Simulation summary

According to MACE-MPA-0 (machine-learned potential), SnPb5C4Ge2 (P3m1) has a V/N of 22.0 Å³ per atom.